First-principles data

GaInSe2 (space group P-3m1), isolated sheet, 1 layer / r2SCAN+D3(BJ) / energy of cleavage: 0.25 J m-2
Bi5SbNi6 (space group R32) / PBEsol / formation energy per atom: -0.10 eV per atom